First-principles data

Q: What does HSE06 give for cubic Cu2MnIn (Fm-3m)?
A: The Mn spin moment is 4.35 Bohr magnetons.